First-principles data

## ZrGa₂Al [P4/mmm], hydrogen in an interstitial position (Hᵢ)
r²SCAN results
binding energy (BE) of one additional H atom: -0.90 eV
ΔV on adding one H atom: 3.6 Å^3
change in total cell magnetisation on addition of one hydrogen atom: 0.00 μ_B

## WN₂ [P6̄m2], hydrogen in an interstitial position (Hᵢ)
r²SCAN results
remark: may include the filling of a band
binding energy (BE) of one additional H atom: -2.42 eV

## Ni₆RuPt₅ [Pmmm], hydrogen in an interstitial position (Hᵢ)
r²SCAN results
binding energy (BE) of one additional H atom: -0.19 eV
ΔV on adding one H atom: 1.5 Å^3
change in total cell magnetisation on addition of one hydrogen atom: -1.33 μ_B
total moment difference M_tot(host) − M_tot(host + one H atom): 1.33 μ_B

## Sc₂Te₃ [Fddd], hydrogen in an interstitial position (Hᵢ)
r²SCAN results
remark: may include the filling of a band
binding energy (BE) of one additional H atom: -1.33 eV

## CoNi₂Al₃Si₄ [I4/mmm], hydrogen in an interstitial position (Hᵢ)
r²SCAN results
remark: in a cell of 20 atoms
binding energy (BE) of one additional H atom: -0.71 eV
ΔV on adding one H atom: 3.3 Å^3

## Be2SiC2 [P-4m2], interstitial H
r²SCAN results
binding energy (BE) of one additional H atom: -1.86 eV
ΔV on adding one H atom: 2.6 Å^3
change in total cell magnetisation on addition of one hydrogen atom: 0.00 μ_B

## NiP [Pbca], hydrogen in an interstitial position (Hᵢ)
r²SCAN results
binding energy (BE) of one additional H atom: -0.91 eV
ΔV on adding one H atom: 7.4 Å^3
change in total cell magnetisation on addition of one hydrogen atom: 0.00 μ_B

## BaSrInTaO₆ [I4̄], hydrogen in an interstitial position (Hᵢ)
r²SCAN results
binding energy (BE) of one additional H atom: -2.81 eV
ΔV on adding one H atom: 6.4 Å^3
change in total cell magnetisation on addition of one hydrogen atom: 1 μ_B

## Li₂Sm₂Ge₃ [Cmcm], hydrogen in an interstitial position (Hᵢ)
r²SCAN results
remark: 4f moments left out
binding energy (BE) of one additional H atom: -0.21 eV
ΔV on adding one H atom: 5.0 Å^3
change in total cell magnetisation on addition of one hydrogen atom: 0.00 μ_B

## MgAuGa [P-62m], interstitial H
r²SCAN results
binding energy (BE) of one additional H atom: -0.64 eV
ΔV on adding one H atom: 5.6 Å^3
change in total cell magnetisation on addition of one hydrogen atom: 0.00 μ_B

## W2Os5SiB2 [P4/mbm], interstitial H
r²SCAN results
binding energy (BE) of one additional H atom: -0.77 eV
ΔV on adding one H atom: 3.1 Å^3
change in total cell magnetisation on addition of one hydrogen atom: 0.00 μ_B

## C14 MgCo₂ [P6₃/mmc], hydrogen in an interstitial position (Hᵢ)
r²SCAN results
remark: in a cell of 12 atoms
binding energy (BE) of one additional H atom: -0.06 eV
ΔV on adding one H atom: 4.6 Å^3

## Mg₆Cu₇ [R3̄m], hydrogen in an interstitial position (Hᵢ)
r²SCAN results
binding energy (BE) of one additional H atom: -0.19 eV
ΔV on adding one H atom: 5.3 Å^3
change in total cell magnetisation on addition of one hydrogen atom: 0.00 μ_B

## Hf2Ti7VN10 [Pm], interstitial H
r²SCAN results
binding energy (BE) of one additional H atom: -2.10 eV
ΔV on adding one H atom: 4.3 Å^3
change in total cell magnetisation on addition of one hydrogen atom: 0.04 μ_B

## ordered Sr₀.₅Ca₀.₅Te [R3̄m], hydrogen in an interstitial position (Hᵢ)
r2SCAN+rVV10 results
binding energy (BE) of one additional H atom: -1.75 eV
ΔV on adding one H atom: 0.1 Å^3
change in total cell magnetisation on addition of one hydrogen atom: 1 μ_B

## PtAlSi [Cmce], hydrogen in an interstitial position (Hᵢ)
r²SCAN results
binding energy (BE) of one additional H atom: -0.34 eV
ΔV on adding one H atom: 4.8 Å^3
change in total cell magnetisation on addition of one hydrogen atom: 0.00 μ_B